* ZnCd₃Se₄ (space group No. 215): DFT (r2SCAN) unit-cell parameter a 6.018 Å
* Rh₃Zn₂Al (space group No. 65): DFT (r2SCAN) unit-cell parameter a 4.213 Å, length of lattice vector b 12.63 Å, unit cell dimension c 5.968 Å